Q: What does EAM (force field) give for TiCuAl3 [P3m1]?
A: The V/N is 18 A^3/atom.

Q: What does MS1 give for RuPtO4 [Cmmm] (+1.2% biaxial strain in the (001) plane)?
A: The V/N is 11 A^3/atom.